{"formula": "FePt4Pd", "sg": "P4/mmm", "xc": "PBEsol", "density of states within about 0.2 eV of the Fermi level [states/eV per atom]": 1.314, "spin polarisation near the Fermi level [%]": 5.05, "shear modulus (Hill average) [GPa]": 80.81, "Young's modulus (Hill average) [GPa]": 218.9, "elastic constant C11 [GPa]": 433.8, "elastic constant C12 [GPa]": 138.1}